First-principles data

oxidative addition RuH₂(PF₃)₃(g) + CH₃OH(g) → RuH₃(CH₃O)(PF₃)₃(g) | PW6B95-D3(BJ)//ωB97X-D3(BJ) (remark: the same calculation in ωB97M-V missed its lab check on transition metals' reaction enthalpies; a species has a lower, rearranged form; a species is a high-lying quintet, not what would really form) | enthalpy of reaction at 298 K 522.6 kJ mol⁻¹
bare Co(0001), N atom (bonded to N, and to 3 Co of the surface) of intact adsorbed N2O, coverage 1.19 per nm² | PBEsol ΔSCF on r²SCAN+rVV10 geometries (remark: at best metastable, as a reacted form is lower) | N 1s binding energy (referenced to the Fermi level, calibrated to one measured line) 398.05 eV
clean (010) face of orthorhombic NiSi (Pnma, shortest axis b), surface Ni atom (bonded to 4 Si, and to N of the adsorbate; 0.3 Å above the adsorbate-free surface's top heavy atom) beside reacted Ta(NMe2)5 (split into C8H24N4Ta (on Ni and Si) and C2H6N (on Ni and Si)), adsorbate coverage of 0.44 per nm² | r²SCAN ΔSCF on r²SCAN+rVV10 geometries (remark: its lab check passed, but had no case like this; the thin slab distorts; the surface is metastable, as it has a lower form; its calibration, in a metal, may not carry over; other products may be lower) | Ni 2p3/2 binding energy (referenced to the Fermi level, calibrated to one measured line) 852.82 eV
P21/c monoclinic phase of Hf₀.₅Zr₀.₅O₂ with Zn dopants on 3.12% of cation sites and W co-dopants on 3.12%, fully relaxed, single Hf₁₅Zr₁₅ZnWO₆₄ SQS | r²SCAN+rVV10 (remark: not checked against measurements) | direction-averaged optical permittivity 4.81
amorphous In-Ga-Zn oxide (In:Ga:Zn = 3:2:1), O atom (neighbours Zn at 2.09 Å (which has 3 O), In at 2.11 Å (5 O), In at 2.11 Å (5 O), In at 2.33 Å (6 O); 2.56 Å from the defect) at interstitial H (charge -1; as H on metal; nearest metals Zn at 1.6 Å, In at 1.9 Å, In at 2.8 Å, Ga at 3.1 Å and In at 3.4 Å) | DFT (r2SCAN) (remark: such values missed their lab check; a learned potential made the glass; usually not the lowest form at this charge; includes a lasting rearrangement of the glass; the sign means little, as η is near 1) | electric quadrupole coupling constant C_Q of the O-17 nucleus 1.70 MHz | electric field gradient asymmetry parameter 0.94
non-crystalline In-Zn oxide of metal composition In:Zn = 1:1, Zn atom (bonded to 4 O at 1.94 to 2.02 Å), pristine, quenched model 7 | LAK on r²SCAN geometries (remark: such values missed their lab check; a learned potential made the glass) | ⁶⁷Zn NQCC (C_Q) 28.3 MHz
the aqueous cleavage of the Si-O bond of Si(OSiH3)F2-OSiH3 (a cluster model of SiO2) by HF, 2 further explicit waters, etchant at 1 mol/L, associative path | r²SCAN-D4/SMD//B3LYP-D4 (remark: this method missed its lab check) | Gibbs energy ΔG of the Si–O bond-breaking transition state TS3 at 25 °C referenced to infinitely separated reactants 36.5 kJ mol⁻¹ | Gibbs free energy of the product complex relative to the separated reactants at 25 °C 25.6 kJ mol⁻¹
GaAs in #216, interstitial H at the As core of the vacancy-type Frank partial dislocation, b = 1/3⟨111⟩, line direction ⟨110⟩, stacking fault on (111), lowest-energy core structure found, one defect per 16.0 Å of dislocation line | HSE06 on r²SCAN geometries (remark: the same calculation in r2SCAN missed its lab check in Si; the clean core has a lower form, which was corrected for; includes the potential of a charged line, which depends on the cell) | defect–dislocation binding energy for q = +1, positive for attraction 1.46 eV | defect–dislocation binding energy for q = -1, positive for attraction 1.65 eV
amorphous Ga-Zn oxide (Ga:Zn = 5:1), O atom (bonded to 2 Ga and 1 Zn; 3.28 Å from the defect) at an O vacancy (charge 0; the missing O was bonded to 3 Ga; nearest metals Ga at 1.4 Å, Ga at 1.6 Å, Ga at 2.6 Å, Ga at 3.3 Å and Ga at 3.3 Å) | HSE06 on r²SCAN geometries (remark: such values missed their lab check; a learned potential made the glass; includes a lasting rearrangement of the glass) | electric quadrupole coupling constant C_Q of the O-17 nucleus 5.50 MHz
interstitial hydrogen near the interface between amorphous Al₂O₃ and bixbyite In₂O₃(001), 2.1 Å into the bixbyite In2O3 from interface 1, bonded to 1 O at charge +1, bonded to 1 In at charge -1, Fermi level at the VBM of bixbyite In2O3, against H2 molecules | hybrid DFT (HSE06) (remark: one site in one model; not converged with the cell's size; not checked against measurements) | defect formation energy E_f for q = -1 4.74 eV
monoclinic (P21/c) ZrO₂ with N on 3.12% of the anion sites and Cl on 3.12% of the anion sites, Zr₃₂O₆₀N₂Cl₂ supercell, zero stress | r²SCAN+rVV10 | Bader charge of Zr (average) 2.66 e | Bader charge of O (average) -1.34 e | Bader charge of N (average) -1.67 e | Bader charge of Cl (average) -0.70 e
the reactant complex of the gas-phase oxidative addition Ru(cod)(CO)2 + HCl → RuH(cod)Cl(CO)2, singlet; cod: 1,5-cyclooctadiene | PBE0-D3(BJ)//ωB97X-D3(BJ) (remark: not checked against measurements) | H(298 K) − ΣH(free reactants, 298 K) -35.9 kJ mol⁻¹